compound & space group & case & theory & remark & formation enthalpy [eV] \\
\hline
Hg$_3$ZnSe$_4$ & I-42m & neutral Vac$_{\mathrm{Hg}}$ (site 2 of 2), vs. pure elements, 32 atoms/cell & PBEsol & - & 2.0 \\
PdAu$_2$Ag$_5$ & Pbam & neutral Vac$_{\mathrm{Au}}$, vs. pure elements, 32 atoms/cell & PBEsol & - & 1.3 \\
Na$_2$AgTlF$_6$ & R3 & neutral Vac$_{\mathrm{Na}}$ (site 2 of 2), vs. pure elements, 30 atoms/cell & MACE-MPA-0 (machine-learned potential) & - & 4.3 \\
TaW$_3$Se$_8$ & Imm2 & neutral Ta$_{\mathrm{W}}$ (site 2 of 2), vs. pure elements, 24 atoms/cell & r²SCAN+D3(BJ) & - & -0.9 \\
CdHgSe$_2$ & I-42d & neutral Vac$_{\mathrm{Cd}}$, vs. pure elements, 32 atoms/cell & SevenNet-0+D3(BJ) (machine-learned potential) & - & 1.9 \\
HfAuZn4 & P6/mmm & neutral Au-on-Hf antisite, 36-atom cell, from the pure elements & HSE06 & doubtful: it includes the strain energy of another functional's geometry & 1.2 \\
TaW3Mo2N6 & P3m1 & neutral N vacancy (site 3 of 6), 48-atom cell, from the pure elements & MACE-MPA-0 (machine-learned potential) & - & 1.1 \\
Y$_2$Rh$_3$Si & R-3m & neutral Vac$_{\mathrm{Si}}$, vs. pure elements, 24 atoms/cell & PET-OMAD-S (machine-learned potential) & - & 3.9 \\
Ti$_2$Ir & I4/mmm & neutral Vac$_{\mathrm{Ir}}$, iridium-rich, 27 atoms/cell & LDA & doubtful: it includes the strain energy of another functional's geometry & 3.4 \\
SrMg$_2$Zn$_9$ & C2/m & neutral Zn$_{\mathrm{Mg}}$, vs. pure elements, 36 atoms/cell & PBEsol & - & 0.7 \\
ScTiIrNi & F-43m & neutral Sc$_{\mathrm{Ir}}$, vs. pure elements, 32 atoms/cell & r²SCAN & - & 3.4 \\
CuIn$_3$As$_2$Se$_2$ & P-4m2 & neutral Cu$_{\mathrm{As}}$, vs. pure elements, 32 atoms/cell & PET-OMat-S (machine-learned potential) & - & 2.2 \\
Sc$_{12}$FeAl$_3$ & P4/mmm & neutral Fe$_{\mathrm{Al}}$ (site 2 of 2), vs. pure elements, 32 atoms/cell & r²SCAN & doubtful & 1.8 \\
In3Ga2P5 & Imm2 & neutral Cu interstitial, 30-atom cell, from the pure elements & PBEsol & - & 1.8 \\
K$_5$F$_4$Cl & R-3m & neutral Vac$_{\mathrm{K}}$ (site 2 of 3), vs. pure elements, 40 atoms/cell & r²SCAN+rVV10 & - & 5.5 \\
YPd$_8$Cu$_4$ & C2/m & neutral Vac$_{\mathrm{Cu}}$, vs. pure elements, 26 atoms/cell & r²SCAN & - & 1.3 \\